Simulation summary

monoclinic ZrO<sub>2</sub> [P2<sub>1</sub>/c, monoclinic], O-site N, charge 0, spin 1/2, on the O site with 3 Zr at a mean 2.09 Å, about C1 symmetry, nucleus: Zr with 6 O at 2.07 to 2.28 Å and 1 N at 2.12 Å, 2.12 Å from the atom with the most spin | DD-PBE0 on HSE06 geometries (remark: this charge is never the stable one; the isotropic part lacks core polarization) | axial hyperfine parameter b of ⁹¹Zr (defined by A∥ = a + 2b) -1.82 MHz
ZrHfO<sub>4</sub> [Pc, monoclinic], complex of a missing O atom and a missing O atom, polar orthorhombic phase, Hf and Zr in alternate (001) planes, charge +1, spin 1/2, on the O site with 1 Hf and 2 Zr at a mean 2.11 Å and the O site with 2 Hf and 2 Zr at a mean 2.19 Å, about C1 symmetry, nucleus: Zr with 6 O at 2.10 to 2.21 Å, with the most spin | r²SCAN on HSE06 geometries (remark: the isotropic part lacks core polarization; in a test radical the isotropic part was over 25% off the all-electron value) | axial hyperfine parameter b of ⁹¹Zr (defined by A∥ = a + 2b) -13.9 MHz